First-principles data

crystal & space group & system & functional & remark & result \\
\hline
CsVO2 & P4/mmm & - & MACE-MPA-0 (machine-learned potential) & not the ground state & elastic constant C44 25.42 GPa; Poisson's ratio (Hill average) 0.348; longitudinal speed of sound in a polycrystal 4.121 km/s; transverse speed of sound in a polycrystal 1.989 km/s; elastic Debye temperature 250.4 K \\
In3Ga3AlP7 & R3m & - & PET-MAD-S 1.6+D3(BJ) (machine-learned potential) & - & elastic constant C44 34.88 GPa; Poisson's ratio (Hill average) 0.275; Vickers hardness (empirical estimate) 5.960 GPa; longitudinal speed of sound in a polycrystal 5.468 km/s; transverse speed of sound in a polycrystal 3.048 km/s; elastic Debye temperature 359.2 K \\
Al₄CuIr & P4/mmm, tetragonal & - & MACE-MPA-0 (machine-learned potential) & - & elastic constant C44 50.65 GPa \\
HfAgSn & P-62m & - & PET-OMAD-S (machine-learned potential) & - & elastic constant C44 52.91 GPa; Poisson's ratio (Hill average) 0.383; longitudinal speed of sound in a polycrystal 3.623 km/s; transverse speed of sound in a polycrystal 1.579 km/s; elastic Debye temperature 195.2 K \\
ZnSiO₃ & R3c, rhombohedral & - & rigid-ion Morse (force field) & - & elastic constant C44 50.44 GPa; Poisson's ratio (Hill average) 0.326; longitudinal speed of sound in a polycrystal 7.384 km/s; transverse speed of sound in a polycrystal 3.754 km/s; elastic Debye temperature 605.5 K \\
Ge₃Si₂C & I4̄m2, tetragonal & - & SevenNet-l3i5 (machine-learned potential) & - & elastic constant C44 48.00 GPa; Poisson's ratio (Hill average) 0.336; Vickers hardness (empirical estimate) 5.021 GPa; longitudinal speed of sound in a polycrystal 5.608 km/s; transverse speed of sound in a polycrystal 2.785 km/s; elastic Debye temperature 352.0 K \\
WS2 & P63/mmc & - & DFT (LDA) & - & elastic constant C44 20.23 GPa; Poisson's ratio (Hill average) 0.192 \\
ordered ZnSe₀.₅Te₀.₅ & R3̄m, rhombohedral & - & MACE-MPA-0 (machine-learned potential) & - & elastic constant C44 29.10 GPa; Poisson's ratio (Hill average) 0.294; longitudinal speed of sound in a polycrystal 3.833 km/s; transverse speed of sound in a polycrystal 2.069 km/s; elastic Debye temperature 247.3 K \\
Re₂Na₂AsP & P4mm, tetragonal & - & PET-OMat-S (machine-learned potential) & - & elastic constant C44 27.29 GPa \\
CrMoC2 & P4/mmm & on the lattice of CrTaC2 & PET-OMat-S (machine-learned potential) & - & elastic constant C44 97.03 GPa \\
Ga₂InAs₃ & P6₃mc, hexagonal & - & DFT-PBE & - & elastic constant C44 26.68 GPa; Poisson's ratio (Hill average) 0.258; Vickers hardness (empirical estimate) 4.793 GPa; longitudinal speed of sound in a polycrystal 4.342 km/s; transverse speed of sound in a polycrystal 2.482 km/s; elastic Debye temperature 278.1 K \\
Ge3Si & P-4m2 & - & GFN1-xTB (tight binding) & - & elastic constant C44 43.66 GPa; Poisson's ratio (Hill average) 0.285; Vickers hardness (empirical estimate) 5.505 GPa; longitudinal speed of sound in a polycrystal 5.308 km/s; transverse speed of sound in a polycrystal 2.910 km/s; elastic Debye temperature 336.2 K \\